First-principles data

orthorhombic K5SbO4Br2 (Amm2) / r2SCAN+rVV10 / volume per atom: 23.8 Å^3/atom